Simulation summary

At the PBEsol ΔSCF on r2SCAN geometries level, fluorine replacing oxygen in alpha-tin monoxide (charge +1, atom: Sn with 3 O at 2.14 to 2.23 Å and 1 F at 2.37 Å, 2.4 Å from the defect) (remark: such values missed their lab check, which had only other elements) shows a Sn 3d binding energy shift with respect to the pristine bulk of 0.37 eV. At the PBEsol ΔSCF on r2SCAN geometries level, nitrogen replacing oxygen complexed with tin replacing gallium in IGZO (InGaZnO$_4$) (#10) (Ga and Zn ordered in rows, charge 0, on the O site with 2 Ga at 1.88 to 2.15 Å and 2 Zn at 1.97 Å, atom: Sn with 4 O at 1.99 to 2.05 Å and 1 N at 2.06 Å, part of the defect) (remark: such values missed their lab check, which had only other elements) shows a Sn 3d core-level binding energy shift relative to substitutional Sn on the Ga site in charge state +1 of -0.93 eV. At the r2SCAN ΔSCF level, platinum replacing tin in rutile tin dioxide (charge 0, atom: Sn with 6 O at 2.05 to 2.07 Å, 3.2 Å from the defect) (remark: such values missed their lab check, which had only other elements) shows a Sn 3d binding energy shift with respect to the pristine bulk of -0.09 eV, an initial-state contribution to the Sn 3d core-level shift relative to the perfect crystal of -0.05 eV and a final-state contribution to the Sn 3d core-level shift relative to the perfect crystal of -0.04 eV.